formula & space group & case & functional & result \\
\hline
ordered In₀.₆Ga₀.₄P & P4/mmm, tetragonal & - & DFT-r2SCAN & formation energy per atom 0.08 eV atom⁻¹ \\
Co-Ni compound Co₇Ni₅ & Pmm2, orthorhombic & uniaxially strained by +1% along [001] & DFT-PBEsol & lattice parameter a 2.436 Å; length of lattice vector b 7.330 Å; lattice parameter c 7.007 Å; ρ 9.371 g cm⁻³; mean nearest-neighbour distance 2.432 Å; d_min(Ni–first shell) 2.436 Å \\
Sc-Ag-Ni-Mg compound Sc₄AgNi₂Mg & R3̄m, rhombohedral & - & r2SCAN+rVV10 & volume per atom 18.1 Å^3/atom \\
Ta-Hf compound Ta₂Hf₅ & C2/m, monoclinic & - & SevenNet-0 (machine-learned potential) & volume per atom 20.9 Å^3/atom \\